LAK gives BiSbSc₂ (P4/mmm) (remark: doubtful: it includes the strain energy of another functional's geometry) a ScSb–ScBi mixing energy (Fm3̄m endmembers as reference) of 5.194 meV atom⁻¹.